Computed values

crystal  symmetry  theory  result
Li2CaB6Te2  No. 41  r²SCAN+rVV10  total magnetic moment per atom 0.0 μ_B/atom
BiMo2O7  No. 4  r²SCAN+rVV10  average volume per atom 13 Å3/atom